Simulation summary

Compound	Space group	Case	Theory	Remark	Result
α-MoB2	P6/mmm	-	WC	-	N(E) within ~0.4 eV of EF 0.488 states/eV per atom
Li2MgI4	Cmmm	neutral Li vacancy, 42-atom cell, from the pure elements	MS-B86bl	doubtful: it includes the strain energy of another functional's geometry	energy of formation 3.33 eV
tetragonal Ga1 Sb2 Ti5(101) surface	I4/mcm	film thickness 6.9 Å	DFT (PBEsol)	-	electron work function 3.80 eV
tetragonal As1 In4 P1 Sb2	P-4m2	As_{P}^{×} center, simulation box of 32 atoms	HSE06 hybrid DFT	-	calculated largest spacing between adjacent energy levels near the Fermi level 0.209 eV; calculated occupied-unoccupied gap 0.209 eV
MgMn2Rh3	P4/mmm	-	BEEF-vdW	-	N(E) within ~0.2 eV of EF 0.916 states/eV per atom; spin polarization ratio near the Fermi energy 65.93 %; largest atomic spin magnetic moment 3.428 μB
hexagonal delafossite ScCuO2	-	Nb_{Sc} center, substitution level 1/8	HSE06 hybrid DFT	doubtful: it includes the strain energy of another functional's geometry	substitution energy 4.31 eV
rhombohedral Ba2 Cu1 Ni1(11-20) surface	R3m	film thickness 6.4 Å	r²SCAN+rVV10	-	N(E) within ~0.2 eV of EF 0.564 states/eV per atom
trigonal Al5 As3 In1 Sb3	P3m1	S_{Sb} center (site 3 of 3), substitution level 1/9	DFT-LDA	-	substitution energy -0.67 eV
orthorhombic C2 N1 Ti3(010) surface	Immm	film thickness 10.6 Å	DFT-LDA	-	N(E) within ~0.2 eV of EF 0.215 states/eV per atom
hexagonal Ge1 Nb1 Pt1	P-6m2	Pt_{Ge}^{×} center, simulation box of 36 atoms	r2SCAN meta-GGA	-	N(E) within ~0.4 eV of EF 0.591 states/eV per atom
hexagonal Ag5 Pt1	P-6m2	Cu_{Ag} center (site 2 of 3), substitution level 1/20	DFT (PBEsol)	-	substitution energy 0.30 eV
monoclinic Al1 As8 B1 Ga6	Pm	As_{Al}^{×} center, simulation box of 64 atoms	HSE06 hybrid DFT	doubtful	calculated largest spacing between adjacent energy levels near the Fermi level 0.706 eV
tetragonal Hg2 S1 Te1	P-4m2	P_{Te} center, substitution level 1/8	vdW-DF3-opt2	doubtful: it includes the strain energy of another functional's geometry	substitution energy 0.78 eV
hexagonal N7 Nb2 Ta5	P-6m2	-	r2SCAN meta-GGA	-	formation energy from the elements -1.34 eV per atom
tetragonal Au2 Ir1 Sc1	P4/mmm	Au_{Ir}^{×} center, 32-atom supercell, referenced to the pure elements	MACE-MPA-0 (machine-learned potential)	-	energy of formation 0.20 eV
tI32-BaGe3	-	Ca_{Ba} center (12-fold site), substitution level 1/8	r2SCAN meta-GGA	-	length of lattice vector a 7.925 Å; c-axis length 12.60 Å; doped-site bond distance d_avg, averaged over the 12 nearest neighbours 3.351 Å; per-atom volume change ΔV/V0 1.123 %
Sr2AuIn7	P4mm	neutral N interstitial, 30-atom cell, from the pure elements	r2SCAN meta-GGA	-	energy of formation 0.68 eV
hexagonal Ta2N	P-31m	Na_{Ta} center, substitution level 1/18	mBEEF	doubtful: it includes the strain energy of another functional's geometry	substitution energy 2.09 eV
tetragonal Ag1 Sr8(001) surface	I4/mmm	film thickness 4.4 Å	r2SCAN meta-GGA	-	electron work function 2.54 eV
Ta3Bi2S6	P63/mcm	neutral He interstitial, 44-atom cell, from the pure elements	r2SCAN meta-GGA	-	energy of formation 0.30 eV
rhombohedral Hf6 Zn7	R-3m	-	r2SCAN meta-GGA	-	formation energy from the elements -0.23 eV per atom
Y2NiAl8	P4/mmm	neutral Al vacancy (site 3 of 3), 33-atom cell	rMS-RPBEl	-	N(E) within ~0.4 eV of EF 0.312 states/eV per atom
Al1 Ga1 Se2	-	Bi_{Se} center (next to 3 Ga) in a sheet, Bi doping level: 25%	vdW-DF2	doubtful	electron work function 4.92 eV
CoPd5	Cmmm	(100) surface, 7.6 Å film	r2SCAN meta-GGA	-	total magnetic moment per atom 0.65 Bohr magnetons per atom